Simulation summary

ScZr2Cu (Immm) by r²SCAN -> avg. Bader vol. (Sc) 13.2 Å3, avg. Bader vol. (Zr) 22.8 Å3, avg. Bader vol. (Cu) 23.3 Å3
GeRu4Zn2Zr (P4/mmm) by r²SCAN -> avg. Bader vol. (Zr) 12.1 Å3, avg. Bader vol. (Ru) 16.9 Å3, avg. Bader vol. (Zn) 11.3 Å3, avg. Bader vol. (Ge) 12.8 Å3
HfNi2P2 (P-3m1) by r²SCAN -> avg. Bader vol. (Hf) 12.8 Å3, avg. Bader vol. (Ni) 11.6 Å3, avg. Bader vol. (P) 17.3 Å3
Ca2CuSn2 (C2/m) by r²SCAN -> avg. Bader vol. (Ca) 15.3 Å3, avg. Bader vol. (Cu) 21.2 Å3, avg. Bader vol. (Sn) 37.4 Å3
Ga2MoTi8 (Immm) by r²SCAN -> avg. Bader vol. (Ti) 13.6 Å3, avg. Bader vol. (Mo) 27.0 Å3, avg. Bader vol. (Ga) 24.6 Å3
Ti5Co4Ni (P4/mmm) by r²SCAN -> avg. Bader vol. (Ti) 9.9 Å3, avg. Bader vol. (Co) 16.8 Å3, avg. Bader vol. (Ni) 16.8 Å3
ZrPt2Zn2 (I4/mmm) by r²SCAN -> avg. Bader vol. (Zr) 13.3 Å3, avg. Bader vol. (Pt) 22.8 Å3, avg. Bader vol. (Zn) 12.5 Å3
CsI4MgNa (P2_1/m) by r²SCAN+rVV10 -> avg. Bader vol. (Cs) 41.1 Å3, avg. Bader vol. (Na) 11.4 Å3, avg. Bader vol. (Mg) 6.9 Å3, avg. Bader vol. (I) 57.9 Å3
Ba3Si5 (Cmcm) by r²SCAN -> avg. Bader vol. (Ba) 28.6 Å3, avg. Bader vol. (Si) 27.7 Å3
SrCa2YAu4 (R-3m) by r²SCAN -> avg. Bader vol. (Sr) 18.8 Å3, avg. Bader vol. (Ca) 13.9 Å3, avg. Bader vol. (Y) 15.7 Å3, avg. Bader vol. (Au) 33.0 Å3
BiCl6KSn (P4_2nm) by r²SCAN+rVV10 -> avg. Bader vol. (K) 20.8 Å3, avg. Bader vol. (Bi) 20.6 Å3, avg. Bader vol. (Sn) 22.6 Å3, avg. Bader vol. (Cl) 35.8 Å3
Nb2Se8TaV (R3m) by r²SCAN+rVV10 -> avg. Bader vol. (Ta) 13.9 Å3, avg. Bader vol. (Nb) 13.8 Å3, avg. Bader vol. (V) 10.3 Å3, avg. Bader vol. (Se) 26.5 Å3
Li5O6Pu (C2/m) by r²SCAN+U -> avg. Bader vol. (Li) 3.0 Å3, avg. Bader vol. (Pu) 12.6 Å3, avg. Bader vol. (O) 14.2 Å3
In2ScSe4 (R-3m) by r²SCAN+rVV10 -> avg. Bader vol. (Sc) 11.5 Å3, avg. Bader vol. (In) 22.0 Å3, avg. Bader vol. (Se) 34.0 Å3
InSc2Zn16 (R3m) by r²SCAN -> avg. Bader vol. (Sc) 12.9 Å3, avg. Bader vol. (Zn) 15.3 Å3, avg. Bader vol. (In) 20.8 Å3
Sc2Pd3Al9 (C2/c) by r²SCAN -> avg. Bader vol. (Sc) 12.3 Å3, avg. Bader vol. (Pd) 32.3 Å3, avg. Bader vol. (Al) 11.7 Å3
FrNbS3 (Pnma) by r²SCAN+rVV10 -> avg. Bader vol. (Fr) 40.7 Å3, avg. Bader vol. (Nb) 12.8 Å3, avg. Bader vol. (S) 32.0 Å3
Ag2BiGa2 (P4/mbm) by r²SCAN -> avg. Bader vol. (Ag) 19.7 Å3, avg. Bader vol. (Ga) 18.0 Å3, avg. Bader vol. (Bi) 27.4 Å3
Ga5Rh6Ta (Cmmm) by r²SCAN -> avg. Bader vol. (Ta) 12.2 Å3, avg. Bader vol. (Rh) 16.5 Å3, avg. Bader vol. (Ga) 11.3 Å3
IrK2La2O7 (R-3c) by r²SCAN -> avg. Bader vol. (K) 17.9 Å3, avg. Bader vol. (La) 18.5 Å3, avg. Bader vol. (Ir) 10.3 Å3, avg. Bader vol. (O) 14.1 Å3
NiPt2Cu5 (Pbam) by r²SCAN -> avg. Bader vol. (Ni) 10.8 Å3, avg. Bader vol. (Pt) 17.5 Å3, avg. Bader vol. (Cu) 10.7 Å3
CLi3O7PZn (P2_1) by r²SCAN -> avg. Bader vol. (Li) 3.3 Å3, avg. Bader vol. (Zn) 9.3 Å3, avg. Bader vol. (C) 3.3 Å3, avg. Bader vol. (P) 2.8 Å3, avg. Bader vol. (O) 15.3 Å3
CeH7Mg2 (P4_12_12) by r²SCAN -> avg. Bader vol. (Ce) 18.8 Å3, avg. Bader vol. (Mg) 5.5 Å3, avg. Bader vol. (H) 9.0 Å3
Pd2Zn6Al (C2/m) by r²SCAN -> avg. Bader vol. (Pd) 19.4 Å3, avg. Bader vol. (Zn) 14.0 Å3, avg. Bader vol. (Al) 8.1 Å3
Au3Sb2Sr (P-1) by r²SCAN+rVV10 -> avg. Bader vol. (Sr) 19.4 Å3, avg. Bader vol. (Au) 24.1 Å3, avg. Bader vol. (Sb) 26.4 Å3
WNi2Rh6 (C2/m) by r²SCAN -> avg. Bader vol. (W) 12.9 Å3, avg. Bader vol. (Ni) 10.6 Å3, avg. Bader vol. (Rh) 14.2 Å3
Mg5Zn2 (C2/c) by r²SCAN -> avg. Bader vol. (Mg) 9.5 Å3, avg. Bader vol. (Zn) 47.2 Å3
CuErGe (P6_3mc) by r²SCAN -> avg. Bader vol. (Er) 15.5 Å3, avg. Bader vol. (Cu) 16.2 Å3, avg. Bader vol. (Ge) 22.8 Å3
BiScNbO6 (P42nm) by r²SCAN -> avg. Bader vol. (Bi) 15.1 Å3, avg. Bader vol. (Sc) 8.5 Å3, avg. Bader vol. (Nb) 9.1 Å3, avg. Bader vol. (O) 13.9 Å3
Al2Ga2In (P4/mbm) by r²SCAN -> avg. Bader vol. (In) 23.2 Å3, avg. Bader vol. (Ga) 21.0 Å3, avg. Bader vol. (Al) 14.8 Å3
CoV3 (Pm-3n) by r²SCAN -> avg. Bader vol. (V) 11.0 Å3, avg. Bader vol. (Co) 16.1 Å3
CuPt5Zn6 (Cmmm) by r²SCAN -> avg. Bader vol. (Pt) 18.5 Å3, avg. Bader vol. (Cu) 12.1 Å3, avg. Bader vol. (Zn) 10.5 Å3